- ordered YSe$_{0.75}$S$_{0.25}$ (Pm$\bar{3}$m, #221): HSE06 density of states within about 0.4 eV of the Fermi level 0.437 states/eV per atom